| Crystal | Symmetry | Functional | Density of states N(E) averaged over approximately EF ± 0.2 eV [states/eV per atom] |
|---|---|---|---|
| tetragonal BeAg2SnTe4 | I-42m | DFT (LDA) | 0.209 |
| trigonal Zr3C2N | P-3m1 | optB86b-vdW | 0.183 |
| cubic Be4IrTl | F-43m | DFT (LDA) | 0.178 |
| hexagonal TaCuAl | P-62m | MS1 | 0.504 |